formula & symmetry & functional & result \\
\hline
Ba₂Mg₁₅Zn₂ & No. 166 & r²SCAN & ε″ (interband, 0.5 eV) 109; ε″ (interband, 0.75 eV) 56; ε″ (interband, 1 eV) 53; ε″ (interband, 1.25 eV) 44; ε″ (interband, 1.5 eV) 38; ε″ (interband, 2 eV) 17 \\
HfNb₂Mo₈ & No. 12 & r²SCAN & ρλ along the worst axis 12.4 ×10⁻¹⁶ Ω m² \\